formula  symmetry  method  average I-site bond length (3 nearest neighbors) [Å]
PbSnI₄  C2/m  rev-vdW-DF2  3.227